Simulation summary

At the Meep, on r2SCAN+rVV10 with the gap of HSE06 level, S₃SbSc [P2₁/m] shows an extinction ratio of the wire-grid polariser at a wavelength of 193 nm of 21.8 dB and a 193 nm transmittance as a wire-grid polarizer of 34 %.
According to Meep, on r2SCAN with the gap of HSE06, Hf₃O₈Si [I4̄2m] has an extinction ratio of the wire-grid polariser at a wavelength of 193 nm of 0.6 dB and a 193 nm transmittance as a wire-grid polarizer of 93 %.
At the Meep, on r2SCAN+rVV10 with the gap of HSE06 level, AsIn shows an extinction ratio of the wire-grid polariser at a wavelength of 193 nm of 19.4 dB and a 193 nm transmittance as a wire-grid polarizer of 35 %.
At the Meep, on r2SCAN with the gap of HSE06 level, Ca₂O₄Ti [Pbam] shows an extinction ratio of the wire-grid polariser at a wavelength of 193 nm of 25.2 dB and a 193 nm transmittance as a wire-grid polarizer of 33 %.